Simulation summary

With vdW-DF-cx, we obtain for Zr3C2 [#167] a density of states within about 0.4 eV of the Fermi level of 0.623 states/eV per atom.
With DFT-r2SCAN, we obtain for a neutral vacant Si site (next to 5 Si, 3 Ta and 2 W) in TaW2Si6 [#12] (27 atoms/cell) a density of states within about 0.4 eV of the Fermi level of 0.317 states/eV per atom.